DFT results

At the r2SCAN+rVV10 level, a Cl atom (in Cl3W; bonded to W, and to Ru of the surface) of reacted WCl5 (split into Cl3W (on Al and Ru) and 2 × Cl (on Al and Ru)) on clean RuAl(110) surface (at a coverage of 1.00/nm²) (remark: other products may be lower) shows a bond length Cl-W of 2.41 Å, a bond length Cl-Ru (to the surface) of 2.47 Å and a height above the adsorbate-free surface's top heavy atom of 2.6 Å.
At the r2SCAN+rVV10 level, a Cl atom (in Cl4W; bonded to W, and to Ru of the surface; one of 3 alike) of the adsorbed product of the step WCl5 → WCl4* + Cl* on bare Ru(0001) (coverage 0.99 per nm²) (remark: the product may have lower forms) shows a bond length Cl-W of 2.40 Å, a bond length Cl-Ru (to the surface) of 2.43 Å and a height above the adsorbate-free surface's top heavy atom of 2.5 Å.